Simulation summary

α-Al2O3 [R-3c], C on Al's site next to Zn on Al's site, charge +3, spin 3/2, about C3 symmetry, nucleus: O with 4 Al at 1.83 to 2.04 Å, 2.72 Å from the atom with the most spin, mean of 3 alike
functional: DD-PBE0 on HSE06 geometries
remark: a state with opposed spins is lower; the ground state is unsure
isotropic ¹⁷O hyperfine coupling a: -1.19 MHz
axial ¹⁷O hyperfine coupling b (A∥ = a + 2b): -1.28 MHz
quadrupole coupling eQVzz/h of ¹⁷O: 1.79 MHz
net spin on the atom (in its Voronoi cell): 0.021 electrons

monoclinic ZrO2 [P21/c], Nb on Zr's site next to Y on Zr's site, charge -1, spin 1/2, about C1 symmetry, nucleus: O with 1 Nb at 2.02 Å and 2 Zr at 2.09 to 2.14 Å, 2.02 Å from the atom with the most spin
functional: DD-PBE0 on HSE06 geometries
isotropic ¹⁷O hyperfine coupling a: 3.54 MHz
axial ¹⁷O hyperfine coupling b (A∥ = a + 2b): -3.52 MHz
quadrupole coupling eQVzz/h of ¹⁷O: -1.53 MHz
net spin on the atom (in its Voronoi cell): 0.029 electrons

monoclinic hafnium oxide [P21/c], Hf-site La next to O-site C, charge 0, spin 1/2, on the O site with 4 Hf at a mean 2.20 Å, about C1 symmetry, nucleus: O with 4 Hf at 2.12 to 2.35 Å, 2.6 Å from the atom with the most spin
functional: PBEsol on HSE06 geometries
isotropic ¹⁷O hyperfine coupling a: -10.5 MHz
axial ¹⁷O hyperfine coupling b (A∥ = a + 2b): -4.79 MHz
quadrupole coupling eQVzz/h of ¹⁷O: -1.32 MHz
net spin on the atom (in its Voronoi cell): 0.031 electrons

hexagonal La2O3 [P-3m1], Hf on La's site next to a vacancy of La, charge +1, spin 1/2, about C1 symmetry, nucleus: O with 1 O at 1.33 Å and 5 La at 2.75 to 2.95 Å, 1.33 Å from the atom with the most spin
functional: DFT-HSE06
remark: a lower, rearranged state exists
isotropic ¹⁷O hyperfine coupling a: -33.7 MHz
axial ¹⁷O hyperfine coupling b (A∥ = a + 2b): -68.7 MHz
net spin on the atom (in its Voronoi cell): 0.388 electrons
net s spin on the atom (in its PAW sphere): 0.006 electrons
net p spin on the atom (in its PAW sphere): 0.318 electrons

ordered Hf0.5Zr0.5O2 [Pc], Hf-site Sc next to O-site F, polar orthorhombic phase, Hf and Zr in alternate (001) planes, charge +1, spin 1/2, on the O site with 2 Hf and 1 Zr at a mean 2.11 Å, about C1 symmetry, nucleus: O with 2 Zr at 2.16 to 2.27 Å and 1 Sc at 2.25 Å, with the most spin
functional: PBEsol on HSE06 geometries
remark: a lower, rearranged state exists
isotropic ¹⁷O hyperfine coupling a: -21.3 MHz
axial ¹⁷O hyperfine coupling b (A∥ = a + 2b): -79.3 MHz
quadrupole coupling eQVzz/h of ¹⁷O: -8.01 MHz
net spin on the atom (in its Voronoi cell): 0.536 electrons

rocksalt magnesium oxide, O-site S, charge +3, spin 1/2, about C1 symmetry, nucleus: O with 6 Mg at 2.10 to 2.17 Å, 2.84 Å from the atom with the most spin
functional: PBEsol on HSE06 geometries
remark: this charge is never the stable one
isotropic ¹⁷O hyperfine coupling a: -6.70 MHz
axial ¹⁷O hyperfine coupling b (A∥ = a + 2b): -14.6 MHz
quadrupole coupling eQVzz/h of ¹⁷O: 1.56 MHz
net spin on the atom (in its Voronoi cell): 0.094 electrons

α-quartz silica, Si-site Zr next to O-site N, charge +2, spin 1/2, about C1 symmetry, nucleus: O with 2 Si at 1.58 to 1.61 Å, 3.45 Å from the atom with the most spin
functional: DD-PBE0 on HSE06 geometries
isotropic ¹⁷O hyperfine coupling a: -2.05 MHz
axial ¹⁷O hyperfine coupling b (A∥ = a + 2b): -2.01 MHz
quadrupole coupling eQVzz/h of ¹⁷O: -5.33 MHz
net spin on the atom (in its Voronoi cell): 0.009 electrons

α-quartz germanium dioxide, Ge-site Y, charge +2, spin 3/2, about C1 symmetry, nucleus: O with 1 Ge at 1.82 Å and 1 Y at 2.39 Å, 2.9 Å from the atom with the most spin
functional: r2SCAN on HSE06 geometries
remark: a lower, rearranged state exists; a state with opposed spins is lower; the ground state is unsure; in a test radical the isotropic part was over 25% off the all-electron value
isotropic ¹⁷O hyperfine coupling a: -34.9 MHz
axial ¹⁷O hyperfine coupling b (A∥ = a + 2b): -42.0 MHz

anatase titanium dioxide, Ti-site Y next to O-site N, charge +1, spin 1/2, about Cs symmetry, nucleus: O with 3 Ti at 1.91 to 1.99 Å, 2.7 Å from the atom with the most spin, mean of 2 alike
functional: DD-PBE0 on HSE06 geometries
isotropic ¹⁷O hyperfine coupling a: -4.62 MHz
axial ¹⁷O hyperfine coupling b (A∥ = a + 2b): -2.87 MHz
net spin on the atom (in its Voronoi cell): 0.017 electrons

monoclinic gallium oxide, Ga-site Ti next to O-site F, charge +1, spin 1/2, on the O site with 3 Ga at a mean 1.91 Å and the Ga site with 6 O at a mean 2.00 Å, about C1 symmetry, nucleus: O with 2 Ga at 1.83 to 1.93 Å and 1 Ti at 1.99 Å, 1.99 Å from the atom with the most spin
functional: DFT-HSE06
isotropic ¹⁷O hyperfine coupling a: 5.09 MHz
axial ¹⁷O hyperfine coupling b (A∥ = a + 2b): -2.48 MHz
quadrupole coupling eQVzz/h of ¹⁷O: -3.91 MHz
field-gradient asymmetry η: 0.85
net spin on the atom (in its Voronoi cell): 0.020 electrons
net s spin on the atom (in its PAW sphere): -0.001 electrons

InGaZnO4 [P2/m], Au on Ga's site, Ga and Zn ordered in rows, charge -1, spin 1/2, about Cs symmetry, nucleus: O with 1 Au at 2.07 Å and 3 In at 2.17 to 2.21 Å, 2.07 Å from the atom with the most spin
functional: DFT-HSE06
isotropic ¹⁷O hyperfine coupling a: -41.4 MHz
axial ¹⁷O hyperfine coupling b (A∥ = a + 2b): -12.7 MHz
quadrupole coupling eQVzz/h of ¹⁷O: -3.23 MHz
field-gradient asymmetry η: 0.03
net spin on the atom (in its Voronoi cell): 0.078 electrons
net s spin on the atom (in its PAW sphere): 0.005 electrons